Compound & Case & Functional & Remark & Result \\
\hline
Ti-alloyed polar Pca2₁ ZrO2 with Ti on 6.25% of cation sites & (001) film under +1% biaxial strain, one quasirandom Zr30Ti2O64 supercell, lowest of the unconstrained polarization-reversal paths found, 32 f.u. reversed & r²SCAN+rVV10 & - & volume per cation site (at the transition state) 34.46 Å³; calculated band gap (at the transition state) 3.65 eV \\
layered hexagonal phase of AlN containing magnesium at 4.17% and zirconium at 4.17% of the cation sites, constrained to stay flat & relaxed lattice parameters and positions (zero stress), one Al44Mg2Zr2N48 SQS, no configurational averaging & r²SCAN+rVV10 & - & volume per cation site 19.95 Å³; c/a ratio 1.258 \\
polar Pca2₁ phase of ZrO2 with 6.25 cat.% Gd and compensating vacancies on 1.56% of O sites & (001) film under 0% biaxial strain, one quasirandom Zr30Gd2O63 supercell, lowest of the unconstrained polarization-reversal paths found, 32 f.u. reversed & r²SCAN+rVV10 & 4f levels left out & volume per cation site (at the transition state) 34.39 Å³; calculated band gap (at the transition state) 4.35 eV \\
polar Pca2₁ phase of HfO2 with 9.38 cat.% Mg and compensating vacancies on 4.69% of O sites & relaxed lattice parameters and positions (zero stress), one Hf29Mg3O61 SQS, no configurational averaging & r²SCAN+rVV10 & - & volume per cation site 32.87 Å³; mean polar displacement of the anions from their fluorite sites 0.231 Å \\
Ca-doped tetragonal (P42/nmc) HfO2 with Ca on 6.25% of cation sites and compensating vacancies on 3.12% of O sites & Hf30Ca2O62 SQS supercell, one configuration, matched to the polar phase's (001) plane at +2% biaxial strain, own lowest-energy orientation & r²SCAN+rVV10 & the tetragonal cell is distorted, and is tetragonal only on average & volume per cation site 34.40 Å³; mean in-plane stress (positive if tensile) 7.4 GPa \\
aluminum-doped HfO2, antipolar orthorhombic phase (Pbca), 6.25% of cation sites doped, 1.56% of oxygen sites vacant as compensation & Hf30Al2O63 SQS supercell, one configuration, matched to the polar phase's (111) plane at -2% biaxial strain, own lowest-energy orientation & r²SCAN+rVV10 & - & volume per cation site 31.76 Å³; mean in-plane stress (positive if tensile) -8.0 GPa \\
polar o-phase (Pca21) HfO2 containing uncompensated O vacancies at a site concentration of 3.12% & epitaxial (001) film, in-plane biaxial strain of 0%, Hf32O62 supercell & r²SCAN+rVV10 & - & volume per cation site 32.95 Å³; mean polar displacement of the anions from their fluorite sites 0.302 Å; mean in-plane stress (positive if tensile) 0.0 GPa \\
polar orthorhombic (Pca21) ZrO2 with Be on 6.25% of the cation sites and compensating vacancies on 3.12% of the O sites & stress-free, one quasi-random Zr30Be2O62 cell, lowest unconstrained path found for polarization reversal in 32 formula units & r²SCAN+rVV10 & - & volume per cation site (at the transition state) 34.32 Å³; calculated band gap (at the transition state) 4.34 eV \\
AlN (wurtzite), Mg content 16.7% and Ta content 8.33% of cation sites & (0001) film, ε_xx = ε_yy = -1%, single SQS cell (Al36Mg8Ta4N48) & r²SCAN+rVV10 & - & volume per cation site 21.72 Å³; c/a ratio 1.608; mean internal parameter u 0.3812; mean in-plane stress (positive if tensile) -4.0 GPa \\
ZrO2:Si (polar orthorhombic, Pca2_1) with Si on 6.25% of cation sites and 1.56% of O sites vacant, the vacancies uncompensated & zero stress, single Zr30Si2O63 SQS, homogeneous polarization switching via Pbcm, O ions crossing the cation planes & r²SCAN+rVV10 & - & volume per cation site (at the transition state) 32.92 Å³; calculated band gap (at the transition state) 1.31 eV \\
polar Pca2₁ phase of Hf0.5Zr0.5O2 with 3.12 cat.% Ca and compensating vacancies on 1.56% of O sites & (111) epitaxial film, biaxial strain of +3%, alloy modelled by one Zr16Hf15CaO63 SQS, spatially uniform switching where the spacer layers turn polar and the polar layers turn into spacers & r²SCAN+rVV10 & - & volume per cation site (at the transition state) 36.20 Å³; calculated band gap (at the transition state) 4.16 eV \\
Ce-alloyed polar Pca2₁ HfO2 with Ce on 6.25% of cation sites & Hf30Ce2O64 SQS supercell, one configuration, matched to the polar phase's (111) plane at +3% biaxial strain, own lowest-energy orientation & r²SCAN+rVV10 & - & volume per cation site 34.81 Å³; mean in-plane stress (positive if tensile) 9.3 GPa \\
polar Pca2₁ phase of HfO2 with 12.5 cat.% Y and compensating vacancies on 3.12% of O sites & relaxed lattice parameters and positions (zero stress), one Hf28Y4O62 SQS, no configurational averaging & r²SCAN+rVV10 & - & volume per cation site 33.86 Å³; mean polar displacement of the anions from their fluorite sites 0.241 Å \\
wurtzite-type GaN containing Zr at 6.25% of cation sites and charge-balancing cation vacancies at 2.08% of cation sites & stress-free, one Ga44Zr3N48 SQS, homogeneous ferroelectric reversal along the path through the layered-hexagonal nonpolar reference & r²SCAN+rVV10 & - & volume per cation site (at the transition state) 22.67 Å³; c/a ratio (at the transition state) 1.427; calculated band gap (at the transition state) 1.82 eV \\
Ce-alloyed polar Pca2₁ HfO2 with Ce on 6.25% of cation sites & fully relaxed at zero stress, one Hf30Ce2O64 special quasirandom structure, uniform switching path that exchanges the polar and spacer layers & r²SCAN+rVV10 & another path to the same state is lower & volume per cation site (at the transition state) 35.68 Å³; calculated band gap (at the transition state) 2.47 eV \\
polar orthorhombic (Pca21) HfO2 with Ce on 12.5% of the cation sites, with the dopants filling adjacent cation planes in turn, normal to the polar phase's b axis & stress-free, Hf28Ce4O64 cell, uniform polarization reversal through the tetragonal structure & r²SCAN+rVV10 & - & volume per cation site (at the transition state) 34.08 Å³; calculated band gap (at the transition state) 2.55 eV \\
wz-AlN with a cation-site B concentration of 16.7% & (0001) epitaxial film, biaxial strain of -3%, alloy modelled by one Al40B8N48 SQS, spatially uniform P reversal passing through hexagonal BN-like layers & r²SCAN+rVV10 & - & volume per cation site (at the transition state) 19.30 Å³; c/a ratio (at the transition state) 1.776; calculated band gap (at the transition state) 3.64 eV \\
wz-GaN with a cation-site Sc concentration of 33.3% & (0001) epitaxial film, biaxial strain of -2%, alloy modelled by one Ga32Sc16N48 SQS, spatially uniform P reversal passing through hexagonal BN-like layers & r²SCAN+rVV10 & - & volume per cation site (at the transition state) 22.88 Å³; c/a ratio (at the transition state) 1.564; calculated band gap (at the transition state) 2.72 eV \\
HfO2 in the polar orthorhombic Pca2_1 phase & (111) film at +1% in-plane biaxial strain, single-domain switching, polar and nonpolar (spacer) layers trading places & r²SCAN+rVV10 & - & volume per cation site (at the transition state) 35.18 Å³; calculated band gap (at the transition state) 5.44 eV \\
Y-doped zinc-blende GaN (41.7% of cations replaced) & relaxed lattice parameters and positions (zero stress), one Ga28Y20N48 SQS, no configurational averaging & r²SCAN+rVV10 & - & volume per cation site 27.62 Å³ \\
Y-substituted polar orthorhombic ZrO2 with Y on 6.25% of cation sites, having compensating vacancies on 1.56% and uncompensated vacancies on 1.56% of its O sites & relaxed lattice parameters and positions (zero stress), one Zr30Y2O62 SQS, no configurational averaging & r²SCAN+rVV10 & - & volume per cation site 34.16 Å³; mean polar displacement of the anions from their fluorite sites 0.269 Å \\
polar Pca2₁ phase of Hf0.5Zr0.5O2 with 6.25 cat.% Y and compensating vacancies on 1.56% of O sites & (111) epitaxial film, biaxial strain of +3%, alloy modelled by one Hf15Zr15Y2O63 SQS, spatially uniform switching where the spacer layers turn polar and the polar layers turn into spacers & r²SCAN+rVV10 & the band's highest image may be no saddle & volume per cation site (at the transition state) 35.21 Å³; calculated band gap (at the transition state) 3.92 eV \\
wz-Al0.75Sc0.25N with a cation-site La concentration of 8.33% & (0001) epitaxial film, biaxial strain of -3%, alloy modelled by one Al32Sc12La4N48 SQS, spatially uniform P reversal passing through hexagonal BN-like layers & r²SCAN+rVV10 & - & volume per cation site (at the transition state) 23.95 Å³; c/a ratio (at the transition state) 1.699; calculated band gap (at the transition state) 1.91 eV \\
tetragonal ZrO2 (P42/nmc) with cation sites 3.12% occupied by Ge and O sites 3.12% vacant, uncompensated & relaxed lattice parameters and positions (zero stress), one Zr31GeO62 SQS, no configurational averaging & r²SCAN+rVV10 & - & volume per cation site 33.53 Å³ \\
non-polar Pbcn phase of Hf0.5Zr0.5O2 with 6.25% of the cations replaced by Ce & Hf15Zr15Ce2O64 SQS supercell, one configuration, matched to the polar phase's (001) plane at 0% biaxial strain, own lowest-energy orientation & r²SCAN+rVV10 & - & volume per cation site 37.39 Å³; mean in-plane stress (positive if tensile) 4.5 GPa \\
wz-AlN with a cation-site Sc concentration of 25% & (0001) epitaxial film, biaxial strain of +3%, alloy modelled by one Al36Sc12N48 SQS, spatially uniform P reversal passing through hexagonal BN-like layers & r²SCAN+rVV10 & - & volume per cation site (at the transition state) 20.65 Å³; c/a ratio (at the transition state) 1.307; calculated band gap (at the transition state) 2.08 eV \\
ZrO2 in the polar orthorhombic Pca2_1 phase & (011) film, biaxial in-plane strain of 0% & r²SCAN+rVV10 & - & volume per cation site 33.90 Å³; mean polar displacement of the anions from their fluorite sites 0.289 Å; mean in-plane stress (positive if tensile) 0.0 GPa \\
ZnO:Sr (16.7 cat%), layered hexagonal structure with the layers fixed flat & relaxed lattice parameters and positions (zero stress), one Zn40Sr8O48 SQS, no configurational averaging & r²SCAN+rVV10 & - & volume per cation site 24.90 Å³; c/a ratio 1.318 \\
Sc-doped zinc-blende GaN (29.2% of cations replaced) & relaxed lattice parameters and positions (zero stress), one Ga34Sc14N48 SQS, no configurational averaging & r²SCAN+rVV10 & - & volume per cation site 24.31 Å³ \\
AlN (wurtzite), Ca content 4.17% and Si content 4.17% of cation sites & stress-free, one Al44Ca2Si2N48 SQS, homogeneous ferroelectric reversal along the path through the layered-hexagonal nonpolar reference & r²SCAN+rVV10 & - & volume per cation site (at the transition state) 19.93 Å³; c/a ratio (at the transition state) 1.293; calculated band gap (at the transition state) 3.56 eV \\
Ba-doped tetragonal (P42/nmc) Hf0.5Zr0.5O2 with Ba on 3.12% of cation sites and compensating vacancies on 1.56% of O sites & Zr16Hf15BaO63 SQS supercell, one configuration, matched to the polar phase's (001) plane at -1% biaxial strain, own lowest-energy orientation & r²SCAN+rVV10 & the tetragonal cell is distorted, and is tetragonal only on average & volume per cation site 33.56 Å³; mean in-plane stress (positive if tensile) -2.4 GPa \\
charge-compensated Al/Y co-doped polar orthorhombic HfO2 (Pca2_1) with Al on 6.25% and Y on 6.25% of cation sites and vacancies on 3.12% of O sites & zero stress, single Hf28Al2Y2O62 SQS, homogeneous polarization switching via Pbcm, O ions crossing the cation planes & r²SCAN+rVV10 & the polar phase is strongly distorted & volume per cation site (at the transition state) 32.61 Å³; calculated band gap (at the transition state) 3.90 eV \\